Relaxed structures from a DFT study of an α-In2Se3-type monolayer of Ga2O3

They can include metastable forms, forms that only their symmetry keeps from distorting, and reference structures, such as a clean host or a free molecule. Many lattices were held, and may come from another functional.

A free-standing sheet (2 Ga and 3 O atoms), relaxed in r2SCAN+rVV10 with the lattice free:
5
Lattice="2.6309 -1.519 0 2.6309 1.519 0 0 0 19" pbc="T T F"
O 0 0 7.266
Ga 1.754 0 7.948
O 1.754 0 9.731
Ga 3.508 0 11.026
O 0 0 11.733

A free-standing sheet (2 Ga and 3 O atoms), relaxed in r2SCAN+rVV10:
5
Lattice="2.6309 -1.519 0 2.6309 1.519 0 0 0 19" pbc="T T F"
O 4.209 0 7.411
Ga 0.702 0 8.112
O 2.456 0 9.5
Ga 4.209 0 10.888
O 0.702 0 11.589

A free-standing sheet (2 Ga and 3 O atoms), relaxed in r2SCAN+rVV10:
5
Lattice="2.6309 -1.519 0 2.6309 1.519 0 0 0 19" pbc="T T F"
O 2.632 1.518 7.272
Ga 1.755 -0.001 7.954
O 1.754 0.001 9.737
Ga 3.507 0.001 11.032
O 2.63 -1.518 11.74

A free-standing sheet (2 Ga and 3 O atoms), relaxed in r2SCAN+rVV10:
5
Lattice="2.6309 -1.519 0 2.6309 1.519 0 0 0 19" pbc="T T F"
O 4.333 0 7.38
Ga 0.832 0 8.084
O 2.218 0 9.517
Ga 4.213 0 10.906
O 0.681 0 11.612

A free-standing sheet (2 Ga and 3 O atoms), relaxed in r2SCAN+rVV10:
5
Lattice="2.6309 -1.519 0 2.6309 1.519 0 0 0 19" pbc="T T F"
O 2.105 0 7.265
Ga 3.859 0 7.948
O 3.859 0 9.731
Ga 2.105 0 11.026
O 0.351 0 11.734

A free-standing sheet (2 Ga and 3 O atoms), relaxed in r2SCAN+rVV10 with the lattice free:
5
Lattice="2.5856 -1.4928 0 2.5856 1.4928 0 0 0 19" pbc="T T F"
O 4.137 0 7.376
Ga 0.69 0 8.104
O 2.413 0 9.5
Ga 4.137 0 10.896
O 0.69 0 11.624

A free-standing sheet (2 Ga and 3 O atoms), relaxed in r2SCAN+rVV10 with the lattice free:
5
Lattice="2.5733 -1.4857 0 2.5884 1.5117 0 0 0 19" pbc="T T F"
O 4.179 0.051 7.37
Ga 0.748 0.037 8.097
O 2.302 0.074 9.5
Ga 4.13 -0.047 10.903
O 0.686 -0.054 11.63

A free-standing sheet (2 Ga and 3 O atoms), relaxed in r2SCAN+rVV10 with the lattice free:
5
Lattice="2.6009 -1.5016 0 2.5881 1.4796 0 0 0 19" pbc="T T F"
O 4.171 -0.042 7.37
Ga 0.716 -0.042 8.098
O 2.301 0.06 9.5
Ga 4.197 -0.019 10.902
O 0.723 -0.008 11.63

A free-standing sheet (2 Ga and 3 O atoms), relaxed in r2SCAN+rVV10 with the lattice free:
5
Lattice="2.5908 -1.4929 0 2.5908 1.4929 0 0 0 19" pbc="T T F"
O 4.191 0 7.369
Ga 0.743 0 8.097
O 2.276 0 9.503
Ga 4.175 0 10.902
O 0.706 0 11.63

A free-standing sheet (2 Ga and 3 O atoms), relaxed in r2SCAN+rVV10 with the lattice free:
5
Lattice="2.6307 -1.5188 0 2.6307 1.5188 0 0 0 19" pbc="T T F"
O 2.105 0 7.265
Ga 3.858 0 7.948
O 3.858 0 9.731
Ga 2.105 0 11.027
O 0.351 0 11.735

A free-standing sheet (2 Ga and 3 O atoms), relaxed in r2SCAN+rVV10:
5
Lattice="2.6309 -1.519 0 2.6309 1.519 0 0 0 19" pbc="T T F"
O 4.28 0.025 7.387
Ga 0.782 0.011 8.091
O 2.26 0.113 9.5
Ga 4.24 -0.075 10.909
O 0.715 -0.073 11.613

A free-standing sheet (2 Ga and 3 O atoms), relaxed in r2SCAN+rVV10 while held at one point of the path of reversal:
5
Lattice="2.6309 -1.519 0 2.6309 1.519 0 0 0 19" pbc="T T F"
O 4.28 0.025 7.392
Ga 0.782 0.011 8.096
O 2.26 0.113 9.505
Ga 4.24 -0.076 10.914
O 0.715 -0.074 11.618

A free-standing sheet (2 Ga and 3 O atoms), relaxed in r2SCAN with the lattice free:
5
Lattice="2.6374 -1.5227 0 2.6374 1.5227 0 0 0 19" pbc="T T F"
O 0 0 7.282
Ga 1.758 0 7.961
O 1.758 0 9.745
Ga 3.517 0 11.043
O 0 0 11.748

A free-standing sheet (2 Ga and 3 O atoms), relaxed in r2SCAN:
5
Lattice="2.6374 -1.5227 0 2.6374 1.5227 0 0 0 19" pbc="T T F"
O 4.22 0 7.411
Ga 0.703 0 8.11
O 2.462 0 9.5
Ga 4.22 0 10.89
O 0.703 0 11.589

A free-standing sheet (2 Ga and 3 O atoms), relaxed in r2SCAN:
5
Lattice="2.6374 -1.5227 0 2.6374 1.5227 0 0 0 19" pbc="T T F"
O 0 0 7.227
Ga 1.758 0 7.905
O 1.758 0 9.689
Ga 3.516 0 10.987
O 0 0 11.692

A free-standing sheet (2 Ga and 3 O atoms), relaxed in r2SCAN:
5
Lattice="2.6374 -1.5227 0 2.6374 1.5227 0 0 0 19" pbc="T T F"
O 2.11 0 7.267
Ga 3.868 0 7.946
O 3.868 0 9.73
Ga 2.11 0 11.028
O 0.352 0 11.733

A free-standing sheet (2 Ga and 3 O atoms), relaxed in r2SCAN with the lattice free:
5
Lattice="2.5912 -1.496 0 2.5912 1.496 0 0 0 19" pbc="T T F"
O 4.146 0 7.376
Ga 0.691 0 8.101
O 2.418 0 9.5
Ga 4.146 0 10.899
O 0.691 0 11.624

A free-standing sheet (2 Ga and 3 O atoms), relaxed in r2SCAN with the lattice free:
5
Lattice="2.5718 -1.4849 0 2.597 1.5284 0 0 0 19" pbc="T T F"
O 4.212 0.092 7.363
Ga 0.78 0.07 8.086
O 2.265 0.105 9.5
Ga 4.125 -0.076 10.914
O 0.678 -0.09 11.637

A free-standing sheet (2 Ga and 3 O atoms), relaxed in r2SCAN with the lattice free:
5
Lattice="2.595 -1.4982 0 2.5952 1.4986 0 0 0 19" pbc="T T F"
O 4.2 0.008 7.365
Ga 0.748 -0.002 8.09
O 2.27 0.088 9.5
Ga 4.182 -0.047 10.91
O 0.71 -0.045 11.635

A free-standing sheet (2 Ga and 3 O atoms), relaxed in r2SCAN with the lattice free:
5
Lattice="2.6002 -1.4954 0 2.6002 1.4954 0 0 0 19" pbc="T T F"
O 4.221 0 7.364
Ga 0.759 0 8.089
O 2.247 0 9.504
Ga 4.197 0 10.908
O 0.71 0 11.634

A free-standing sheet (2 Ga and 3 O atoms), relaxed in r2SCAN with the lattice free:
5
Lattice="2.6372 -1.5226 0 2.6372 1.5226 0 0 0 19" pbc="T T F"
O 2.11 0 7.266
Ga 3.868 0 7.946
O 3.868 0 9.73
Ga 2.11 0 11.028
O 0.352 0 11.733

A free-standing sheet (2 Ga and 3 O atoms), relaxed in r2SCAN:
5
Lattice="2.6374 -1.5227 0 2.6374 1.5227 0 0 0 19" pbc="T T F"
O 4.306 0.036 7.379
Ga 0.799 0.02 8.082
O 2.238 0.129 9.5
Ga 4.25 -0.093 10.918
O 0.715 -0.093 11.621

A free-standing sheet (2 Ga and 3 O atoms), relaxed in r2SCAN while held at one point of the path of reversal:
5
Lattice="2.6374 -1.5227 0 2.6374 1.5227 0 0 0 19" pbc="T T F"
O 4.305 0.035 7.384
Ga 0.798 0.019 8.087
O 2.238 0.129 9.505
Ga 4.251 -0.091 10.923
O 0.716 -0.091 11.626

A free-standing sheet (2 Ga and 3 O atoms), relaxed in PBEsol with the lattice free:
5
Lattice="2.6344 -1.521 0 2.6344 1.521 0 0 0 19" pbc="T T F"
O 0 0 7.272
Ga 1.756 0 7.963
O 1.756 0 9.748
Ga 3.513 0 11.04
O 0 0 11.756

A free-standing sheet (2 Ga and 3 O atoms), relaxed in PBEsol:
5
Lattice="2.6344 -1.521 0 2.6344 1.521 0 0 0 19" pbc="T T F"
O 4.215 0 7.402
Ga 0.703 0 8.109
O 2.459 0 9.5
Ga 4.215 0 10.891
O 0.703 0 11.598

A free-standing sheet (2 Ga and 3 O atoms), relaxed in PBEsol:
5
Lattice="2.6344 -1.521 0 2.6344 1.521 0 0 0 19" pbc="T T F"
O 0 0 7.264
Ga 1.756 0 7.955
O 1.756 0 9.74
Ga 3.512 0 11.032
O 2.634 -1.521 11.748

A free-standing sheet (2 Ga and 3 O atoms), relaxed in PBEsol:
5
Lattice="2.6344 -1.521 0 2.6344 1.521 0 0 0 19" pbc="T T F"
O 4.391 0 7.356
Ga 0.879 0 8.067
O 2.174 0 9.53
Ga 4.195 0 10.916
O 0.655 0 11.631

A free-standing sheet (2 Ga and 3 O atoms), relaxed in PBEsol:
5
Lattice="2.6344 -1.521 0 2.6344 1.521 0 0 0 19" pbc="T T F"
O 2.108 0 7.257
Ga 3.864 0 7.949
O 3.864 0 9.734
Ga 2.108 0 11.027
O 0.351 0 11.743

A free-standing sheet (2 Ga and 3 O atoms), relaxed in PBEsol with the lattice free:
5
Lattice="2.59 -1.4954 0 2.59 1.4954 0 0 0 19" pbc="T T F"
O 4.144 0 7.367
Ga 0.691 0 8.101
O 2.417 0 9.5
Ga 4.144 0 10.899
O 0.691 0 11.633

A free-standing sheet (2 Ga and 3 O atoms), relaxed in PBEsol with the lattice free:
5
Lattice="2.6089 -1.5062 0 2.5939 1.4803 0 0 0 19" pbc="T T F"
O 4.196 -0.043 7.355
Ga 0.732 -0.046 8.09
O 2.265 0.082 9.5
Ga 4.218 -0.033 10.91
O 0.73 -0.021 11.645

A free-standing sheet (2 Ga and 3 O atoms), relaxed in PBEsol with the lattice free:
5
Lattice="2.6019 -1.4933 0 2.6019 1.4933 0 0 0 19" pbc="T T F"
O 4.223 0 7.354
Ga 0.756 0 8.088
O 2.238 0 9.504
Ga 4.209 0 10.91
O 0.716 0 11.644

A free-standing sheet (2 Ga and 3 O atoms), relaxed in PBEsol with the lattice free:
5
Lattice="2.634 -1.5207 0 2.634 1.5207 0 0 0 19" pbc="T T F"
O 2.107 0 7.256
Ga 3.863 0 7.949
O 3.863 0 9.734
Ga 2.107 0 11.027
O 0.351 0 11.743

A free-standing sheet (2 Ga and 3 O atoms), relaxed in PBEsol:
5
Lattice="2.6344 -1.521 0 2.6344 1.521 0 0 0 19" pbc="T T F"
O 4.296 0.03 7.371
Ga 0.792 0.013 8.084
O 2.239 0.127 9.5
Ga 4.248 -0.084 10.916
O 0.717 -0.086 11.629

A free-standing sheet (2 Ga and 3 O atoms), relaxed in PBEsol while held at one point of the path of reversal:
5
Lattice="2.6344 -1.521 0 2.6344 1.521 0 0 0 19" pbc="T T F"
O 4.296 0.029 7.376
Ga 0.791 0.012 8.089
O 2.239 0.126 9.505
Ga 4.25 -0.083 10.921
O 0.718 -0.084 11.633

A free-standing sheet (2 Ga and 3 O atoms), relaxed in LDA with the lattice free:
5
Lattice="2.6133 -1.5088 0 2.6133 1.5088 0 0 0 19" pbc="T T F"
O 0 0 7.297
Ga 1.742 0 7.975
O 1.742 0 9.749
Ga 3.484 0 11.027
O 0 0 11.731

A free-standing sheet (2 Ga and 3 O atoms), relaxed in LDA:
5
Lattice="2.6133 -1.5088 0 2.6133 1.5088 0 0 0 19" pbc="T T F"
O 4.181 0 7.429
Ga 0.697 0 8.124
O 2.439 0 9.5
Ga 4.181 0 10.876
O 0.697 0 11.571

A free-standing sheet (2 Ga and 3 O atoms), relaxed in LDA:
5
Lattice="2.6133 -1.5088 0 2.6133 1.5088 0 0 0 19" pbc="T T F"
O 0 0 7.289
Ga 1.742 0 7.968
O 1.742 0 9.741
Ga 3.484 0 11.019
O 2.613 -1.509 11.723

A free-standing sheet (2 Ga and 3 O atoms), relaxed in LDA:
5
Lattice="2.6133 -1.5088 0 2.6133 1.5088 0 0 0 19" pbc="T T F"
O 4.299 0 7.399
Ga 0.819 0 8.097
O 2.203 0 9.516
Ga 4.192 0 10.893
O 0.683 0 11.595

A free-standing sheet (2 Ga and 3 O atoms), relaxed in LDA:
5
Lattice="2.6133 -1.5088 0 2.6133 1.5088 0 0 0 19" pbc="T T F"
O 2.091 0 7.282
Ga 3.833 0 7.961
O 3.833 0 9.736
Ga 2.091 0 11.014
O 0.348 0 11.718

A free-standing sheet (2 Ga and 3 O atoms), relaxed in LDA with the lattice free:
5
Lattice="2.5704 -1.484 0 2.5704 1.484 0 0 0 19" pbc="T T F"
O 4.113 0 7.394
Ga 0.685 0 8.116
O 2.399 0 9.5
Ga 4.113 0 10.884
O 0.685 0 11.606

A free-standing sheet (2 Ga and 3 O atoms), relaxed in LDA with the lattice free:
5
Lattice="2.5912 -1.496 0 2.5735 1.4654 0 0 0 19" pbc="T T F"
O 4.155 -0.055 7.385
Ga 0.715 -0.055 8.107
O 2.266 0.069 9.5
Ga 4.189 -0.022 10.893
O 0.727 -0.009 11.615

A free-standing sheet (2 Ga and 3 O atoms), relaxed in LDA with the lattice free:
5
Lattice="2.583 -1.4803 0 2.583 1.4803 0 0 0 19" pbc="T T F"
O 4.172 0 7.385
Ga 0.729 0 8.107
O 2.247 0 9.501
Ga 4.186 0 10.892
O 0.72 0 11.615

A free-standing sheet (2 Ga and 3 O atoms), relaxed in LDA with the lattice free:
5
Lattice="2.6129 -1.5086 0 2.6129 1.5086 0 0 0 19" pbc="T T F"
O 2.09 0 7.281
Ga 3.832 0 7.961
O 3.832 0 9.736
Ga 2.09 0 11.014
O 0.348 0 11.718

A free-standing sheet (2 Ga and 3 O atoms), relaxed in LDA:
5
Lattice="2.6133 -1.5088 0 2.6133 1.5088 0 0 0 19" pbc="T T F"
O 4.248 0.018 7.405
Ga 0.772 0.003 8.105
O 2.246 0.112 9.5
Ga 4.216 -0.067 10.895
O 0.715 -0.066 11.595

A free-standing sheet (2 Ga and 3 O atoms), relaxed in LDA while held at one point of the path of reversal:
5
Lattice="2.6133 -1.5088 0 2.6133 1.5088 0 0 0 19" pbc="T T F"
O 4.247 0.017 7.41
Ga 0.771 0.002 8.11
O 2.245 0.112 9.505
Ga 4.217 -0.065 10.9
O 0.715 -0.065 11.6

A free-standing sheet (6 Ga and 9 O atoms), loosely relaxed in r2SCAN+rVV10:
15
Lattice="7.8928 -4.5569 0 2.6309 1.519 0 0 0 19" pbc="T T F"
O 6.84 -1.777 7.309
O 9.657 -3.179 7.361
O 4.501 -0.046 7.438
Ga 5.951 -3.28 8.024
Ga 3.632 -1.617 8.013
Ga 0.854 -0.094 8.137
O 4.949 -1.888 9.403
O 8.162 -3.083 9.484
O 2.877 0.174 9.56
Ga 9.686 -3.054 10.844
Ga 7.106 -1.492 10.887
Ga 4.18 -0.05 11.007
O 6.236 -2.99 11.544
O 3.334 -1.634 11.568
O 0.889 0.045 11.685

A free-standing sheet (4 Ga and 6 O atoms), loosely relaxed in r2SCAN+rVV10:
10
Lattice="5.2618 -3.0379 0 2.6309 1.519 0 0 0 19" pbc="T T F"
O 6.922 -1.513 7.397
O 4.076 -0.119 7.397
Ga 3.202 -1.63 8.087
Ga 0.775 0.006 8.087
O 5.288 -1.389 9.502
O 2.155 -0.16 9.501
Ga 6.678 -1.583 10.913
Ga 4.259 0.058 10.913
O 3.383 -1.453 11.603
O 0.532 -0.061 11.603
